{"formula": "intermetallic TiMoNi₂Zn₂", "sg": "P3̄m1", "xc": "SevenNet-0 (machine-learned potential)", "atomic volume [A^3/atom]": 13.4}
{"formula": "LaZnGe", "sg": "P-6m2", "xc": "DFT-PBEsol", "atomic volume [A^3/atom]": 22.4}
{"formula": "Cu3 O2 S2 Sr1", "sg": "Amm2", "xc": "DFT-PBEsol", "atomic volume [A^3/atom]": 17.0}
{"formula": "LuHfTaO6", "sg": "P42nm", "xc": "DFT (r2SCAN)", "atomic volume [A^3/atom]": 12.7}